First-principles data

reaction of RhH(CO)4 with N2H4 to form Rh(NH2NH)(CO)4 and H2 in the gas phase | ωB97M-V//ωB97X-D3(BJ) (remark: this method missed its lab check on transition metals' reaction enthalpies; a species has a lower, rearranged form) | reaction enthalpy at 298 K 102.3 kJ/mol | Gibbs energy of reaction at 100 °C and 1 bar 115.0 kJ/mol | Gibbs energy of reaction at 200 °C and 1 bar 118.3 kJ/mol | Gibbs energy of reaction at 300 °C and 1 bar 121.2 kJ/mol | Gibbs energy of reaction at 400 °C and 1 bar 123.9 kJ/mol
the gas-phase abstraction Rh(acac)(cod) + OH → Rh(CH3C(O)CHC(CH2)O)(cod) + H2O, acac: acetylacetonate, cod: 1,5-cyclooctadiene | PW6B95-D3(BJ)//ωB97X-D3(BJ) (remark: the same calculation in ωB97M-V missed its lab check on transition metals' reaction enthalpies) | reaction enthalpy at 298 K -99.1 kJ/mol